Simulation summary

r²SCAN molecular dynamics predicts that the recoil ejection of H from the surface of H-terminated Si(111) (one H per surface Si atom) (kick 25° from the outward normal at a random open azimuth to the outermost H, which has 1 H-Si bond to the surface, 1.15 nm² cell at 0 K, single trajectory after a 3.886 eV recoil) has a restoring force on H at 2.46 fs of 2.87 eV/Å, a restoring force on H at 5.24 fs of 2.18 eV/Å, a restoring force on H at 10.72 fs of 0.51 eV/Å, a restoring force on H at 18.07 fs of 0.14 eV/Å and a restoring force on H at 27.63 fs of 0.04 eV/Å.